Computed values

Task: estimate the DFT (r2SCAN) result for substitutional As (AsGe) in Ge (at the measured lattice, charge +1, atom: Ge with 3 Ge at 2.45 to 2.46 Å and 1 As at 2.49 Å, 2.5 Å from the defect).
Answer: Bader charge of Ge (ground state) 0.11 e and change in the Bader charge of Ge (from the perfect crystal) 0.11 e